First-principles data

[DFT (r2SCAN)] Sn2Ge7Si3 [P3m1], neutral Sn vacancy (next to 4 Ge), 36-atom cell (remark: doubtful: the moment doesn't fit the electron count, so bands are partly filled on this k-mesh): total spin magnetic moment of the cell = 0.560 μ_B, largest atomic spin magnetic moment = 0.210 μ_B
[PBE0] InAl2P2As [P3m1], O substituting for P (next to 1 Al and 3 In), 1 in 8 (remark: doubtful): total spin magnetic moment of the cell = 0.500 μ_B, largest atomic spin magnetic moment = 0.044 μ_B
[DFT (PBE)] rock-salt RbBr [Fm-3m], neutral Rb vacancy, 32-atom cell (remark: doubtful): total spin magnetic moment of the cell = 0.992 μ_B
[DFT (PBEsol)] CoV2O6 [C2/m], Mo substituting for V, 1 in 6: total spin magnetic moment of the cell = 8 μ_B, largest atomic spin magnetic moment = 2.171 μ_B
[DFT (LDA)] alpha-boron trioxide [P3121, #152], neutral interstitial B (B_i), 45-atom cell: total spin magnetic moment of the cell = 1 μ_B, largest atomic spin magnetic moment = 0.104 μ_B
[DFT (LDA)] Ni2SbPS6 [P31m, #157], Cu incorporated on the Ni sublattice (Cu_Ni), 25% Cu (remark: doubtful): total spin magnetic moment of the cell = 0.000 μ_B, largest atomic spin magnetic moment = 0.000 μ_B
[HSE03] ordered SnS1.25Se0.5Te0.25 [Cm, #8], As incorporated on the Se sublattice (As_Se), 1 in 4 (remark: doubtful): total spin magnetic moment of the cell = 0.031 μ_B, largest atomic spin magnetic moment = 0.050 μ_B
[DFT (PBE)] CdCu2GeTe4 [C2, #5], neutral antisite Ge on the Te sublattice (Ge_Te) (site 2 of 2), under +0.75% of biaxial strain in the (110) plane, 32-atom cell (remark: doubtful): total spin magnetic moment of the cell = 0.141 μ_B, largest atomic spin magnetic moment = 0.018 μ_B
[hybrid DFT (HSE06)] Si [I-43m], P substituting for Si (site 2 of 4), 4.35% P (remark: doubtful): total spin magnetic moment of the cell = 0.000 μ_B, largest atomic spin magnetic moment = 0.000 μ_B
[DFT (PBE)] B3 zinc(II) oxide, neutral vacant Zn site (Va_Zn), 32-atom cell (remark: doubtful: the moment doesn't fit the electron count, so bands are partly filled on this k-mesh): total spin magnetic moment of the cell = 0.894 μ_B, largest atomic spin magnetic moment = 0.117 μ_B
[DFT (PBE)] BZO [I4/mcm, #140], Sb incorporated on the Zr sublattice (Sb_Zr), 1 in 6 (remark: doubtful): total spin magnetic moment of the cell = 0.111 μ_B, largest atomic spin magnetic moment = 0.019 μ_B
[DFT (PBE)] BiSbSe2Te, neutral Bi-on-Te antisite (next to 4 Bi and 2 Sb) in a sheet, 20-atom cell: total spin magnetic moment of the cell = 0.993 μ_B, largest atomic spin magnetic moment = 0.149 μ_B
[vdW-DF] AlGa4InN6 [P3m1, #156], C incorporated on the N sublattice (C_N) (site 5 of 6), 1 in 24 (remark: doubtful): total spin magnetic moment of the cell = 0.217 μ_B, largest atomic spin magnetic moment = 0.103 μ_B
[DFT (PBE)] Bi4Pt4GdLa3 [P-43m, #215], Zn incorporated on the Pt sublattice (Zn_Pt), 1 in 8: total spin magnetic moment of the cell = 13.93 μ_B, largest atomic spin magnetic moment = 6.929 μ_B
[DFT (PBE)] ordered AgGa0.5Al0.5S2 [I-4, #82], Co incorporated on the Ga sublattice (Co_Ga), 1 in 5 (remark: doubtful: the moment doesn't fit the electron count, so bands are partly filled on this k-mesh): total spin magnetic moment of the cell = 3.641 μ_B, largest atomic spin magnetic moment = 2.229 μ_B
[DFT (PBE)] ZnHgCdS3 [P3m1, #156], Ag incorporated on the Cd sublattice (Ag_Cd) (site 2 of 2), 16.7% Ag (remark: doubtful): total spin magnetic moment of the cell = 0.375 μ_B, largest atomic spin magnetic moment = 0.050 μ_B